crystal & system & theory & remark & result \\
\hline
amorphous In-Ga-Zn-O (In:Ga:Zn = 4:2:3) & O atom (neighbours Ga at 1.83 Å (which has 4 O), In at 2.11 Å (5 O), In at 2.14 Å (5 O)), pristine, quenched model 2, 1 eV broadening, energies calibrated against the measured ZnO peak & LAK with a full core hole on r2SCAN geometries & such values missed their lab check; a learned potential made the glass & X-ray absorption onset E_onset at the O K edge (0.25 Mb criterion) 531.63 eV; normalized first moment of the O K-edge XAS spectrum over 528–548 eV 538.03 eV; energy of the 1st of 2 peaks in the oxygen K-edge X-ray absorption spectrum 534.5 eV; hν at the 2nd of 2 O K-edge absorption maxima 538.5 eV \\
amorphous InGaZnO4 & O atom (neighbours Ga at 1.93 Å (which has 4 O), Zn at 1.95 Å (5 O), Ga at 1.97 Å (5 O)), pristine, quenched model 4, 1 eV broadening, energies calibrated against the measured ZnO peak & LAK with a full core hole on r2SCAN geometries & such values missed their lab check; a learned potential made the glass & X-ray absorption onset E_onset at the O K edge (0.25 Mb criterion) 531.82 eV; normalized first moment of the O K-edge XAS spectrum over 528–548 eV 538.77 eV; energy of the 1st of 4 peaks in the oxygen K-edge X-ray absorption spectrum 534.3 eV; hν at the 2nd of 4 O K-edge absorption maxima 538.6 eV; O K-edge absorption peak energy (3rd of 4 peaks) 541.6 eV; O K-edge XANES peak energy (peak 4 of 4) 545.5 eV \\
amorphous In-Ga-Zn-O (In:Ga:Zn = 3:1:1) & O atom (neighbours In at 2.06 Å (which has 6 O), In at 2.15 Å (5 O), In at 2.19 Å (5 O)), pristine, quenched model 2, 1 eV broadening, energies calibrated against the measured ZnO peak & r2SCAN with a full core hole & such values missed their lab check; a learned potential made the glass & X-ray absorption onset E_onset at the O K edge (0.25 Mb criterion) 530.81 eV; normalized first moment of the O K-edge XAS spectrum over 528–548 eV 538.33 eV; energy of the 1st of 3 peaks in the oxygen K-edge X-ray absorption spectrum 532.2 eV; hν at the 2nd of 3 O K-edge absorption maxima 538.5 eV; O K-edge absorption peak energy (3rd of 3 peaks) 542.0 eV \\
amorphous oxide of In and Ga in the atomic ratio 3:1 & O atom (neighbours Ga at 1.88 Å (which has 4 O), In at 2.06 Å (6 O), In at 2.10 Å (5 O)), pristine, quenched model 4, 1 eV broadening, energies calibrated against the measured ZnO peak & r2SCAN with half a core hole & such values missed their lab check; a learned potential made the glass & X-ray absorption onset E_onset at the O K edge (0.25 Mb criterion) 531.91 eV; normalized first moment of the O K-edge XAS spectrum over 528–548 eV 538.76 eV; energy of the 1st of 3 peaks in the oxygen K-edge X-ray absorption spectrum 534.1 eV; hν at the 2nd of 3 O K-edge absorption maxima 537.1 eV; O K-edge absorption peak energy (3rd of 3 peaks) 544.7 eV \\